formula, symmetry, functional, remark, highest zone-center phonon frequency [cm⁻¹]
Ti2Mn2Ir2GaAl, P-4m2, PET-OMat-S (machine-learned potential), without LO-TO splitting, 338
TiRhCoPb, "F-43m, cubic", PBEsol, not the ground state; without LO-TO splitting, 183
HgMg2Te3, "Imm2, orthorhombic", AM05, without LO-TO splitting, 251
Ge3Pb5, Fmm2, PET-MAD-S 1.6 (machine-learned potential), without LO-TO splitting, 227
CsNa2As, "R3m, rhombohedral", AM05, without LO-TO splitting, 212
Cu4CdSnS6, "P2/m, monoclinic", PET-OMat-S (machine-learned potential), without LO-TO splitting, 279
CuCr5Se8, "F-43m, cubic", MACE-MPA-0 (machine-learned potential), without LO-TO splitting, 254
PbHfSe3, "Amm2, orthorhombic", PET-MAD-S 1.6 (machine-learned potential), without LO-TO splitting, 214
Sc4PAsBi2, "P2/m, monoclinic", MACE-MPA-0 (machine-learned potential), without LO-TO splitting, 305
ScTiCu2Si2, P21/m, PET-OMAD-S (machine-learned potential), without LO-TO splitting, 389
In2WO6, "I-42m, tetragonal", MACE-MPA-0 (machine-learned potential), without LO-TO splitting, 926
HgCdSeTe, "R3m, rhombohedral", PBEsol, without LO-TO splitting, 174
Zr2N2Te, "Immm, orthorhombic", PET-OMAD-S (machine-learned potential), without LO-TO splitting, 612
ZrTaAg8, "C2/m, monoclinic", r2SCAN, without LO-TO splitting, 197
Ge20H46N2O2Zn2, P-1, rVV10, without LO-TO splitting, 2125
Ag2Bi2O2SSe, P4mm, SevenNet-l3i5+D3(BJ) (machine-learned potential), without LO-TO splitting, 441
IrCo3Ni4Ge4, "P3m1, trigonal", MACE-MPA-0 (machine-learned potential), without LO-TO splitting, 265
FeSn5, I4/mcm, PET-OMat-S (machine-learned potential), without LO-TO splitting, 141
BaTl2Se2O8, R-3m, HISS+SOC, without LO-TO splitting, 927
ZnSnO3, "I4/mcm, tetragonal", AM05, without LO-TO splitting, 906
Fe2PtPd3Ir2, "Pmmm, orthorhombic", PET-OMat-S (machine-learned potential), without LO-TO splitting, 215
Pd2NiSn, "P4/nmm, tetragonal", PET-OMat-S (machine-learned potential), without LO-TO splitting, 215
HfTi5Ge4, P4/m, PET-OMat-S (machine-learned potential), without LO-TO splitting, 297
Mn4GaSn, Cmmm, SevenNet-l3i5 (machine-learned potential), doubtful: it relaxed to a cell whose proportions differ from the given one's by over 8%; without LO-TO splitting, 238